LiFeO2 (lithium iron dioxide) in P63mc, #186 / r²SCAN+U / formation energy: -1.90 eV per atom [experimental value: LiFeO2 (cubic, Fm-3m): formation enthalpy -769 kJ/mol (298 K)]
K8Na2S5 in I4/m / r2SCAN / formation energy: -1.24 eV per atom
LiInSi2O6 clinopyroxene / HSE06 / formation energy: -2.52 eV per atom
AlHSe in C2/m / r²SCAN+rVV10 / formation energy: -0.59 eV per atom
Cu2Te in C2/m / r2SCAN / formation energy: -0.06 eV per atom [experimental value: Cu2Te (phase not stated): formation enthalpy -10 kcal/mol (298 K)]
PtS2 (platinum disulphide) in Fd-3m, #227 / r²SCAN+rVV10 / formation energy: -0.43 eV per atom [experimental value: PtS2 (P-3m1): formation enthalpy -108.8 kJ/mol]
RbLi4Br5 in Cc, #9 / r²SCAN+rVV10 / formation energy: -1.73 eV per atom
KLaO2 in P63/mmc, #194, NM calculation / r2SCAN / formation energy: -2.74 eV per atom
MnFeSn in P4/nmm, #129 / r2SCAN / formation energy: 0.07 eV per atom
monoclinic tantalum(IV) telluride in C2/m, #12 / PBE / formation energy: -0.36 eV per atom
Hg3AlCl4 in P-1, #2 / r²SCAN+D4 / formation energy: -1.11 eV per atom
Pb3GeO5 in P21, #4 / PBE / formation energy: -1.31 eV per atom
perovskite ErScO3 / PBE / formation energy: -3.54 eV per atom
V(BF4)F in C2/c, #15 / r²SCAN+U / formation energy: -3.02 eV per atom
LuSCl in P21/c, #14 / r2SCAN / formation energy: -2.40 eV per atom
BaTm2O4 in Fd-3m / r²SCAN+rVV10 / formation energy: -3.69 eV per atom
Ti2O2N in P-3m1, #164 / r²SCAN+rVV10 / formation energy: -2.70 eV per atom
alpha-dipotassium tetrabromozincate / r²SCAN+rVV10 / formation energy: -1.60 eV per atom
K4Ca4Mo2S9 in P-1, #2 / r2SCAN / formation energy: -1.62 eV per atom
RbNaFeO(PO4) in P21/m, #11 / r2SCAN / formation energy: -2.20 eV per atom
MoCoB3 in Cmcm, #63 / r2SCAN / formation energy: -0.31 eV per atom
ZnFeInO4 in P3m1, #156 / r²SCAN+U+rVV10 / formation energy: -1.76 eV per atom
RbYbF3 in Pm-3m, #221 / PBE / formation energy: -3.27 eV per atom
Rb2GaB5O10·4H2O in C2221, #20 / r2SCAN / formation energy: -1.93 eV per atom